Simulation summary

formula & space group & functional & bulk modulus B$_{0}$ [GPa] \\
\hline
intermetallic Fe$_{5}$RhGa$_{6}$ & No. 65 & r²SCAN & 146 \\